Computed values

monoclinic P21/c ZrO2 with 6.25% cation-site Nd doping and 1.56% of O sites vacant for charge compensation (clamped to the polar phase's (111) plane at 0% biaxial strain, in its own lowest orientation, one quasi-random Zr30Nd2O63 cell) was studied in r²SCAN+rVV10 (remark: not checked against measurements), where its ΔE relative to the polar Pca2_1 film equals 59.8 meV per formula unit.